Computed values

With r2SCAN, we obtain for Pd7Au3 (C2/m, monoclinic) a work of adhesion to MgO(001) by r2SCAN of 1.13 J/m².
With r2SCAN, we obtain for Y5Si3 (P63/mcm) a work of adhesion to MgO(001) by r2SCAN of 0.38 J/m², an energy of the interface with MgO(001) by r2SCAN of 1.90 J/m² and a wetting ratio with MgO(001) by r2SCAN of 0.16.
With r2SCAN, we obtain for Nb5Sn (Cmmm, orthorhombic) a work of adhesion to MgO(001) by r2SCAN of 0.54 J/m² and a wetting ratio with MgO(001) by r2SCAN of 0.15.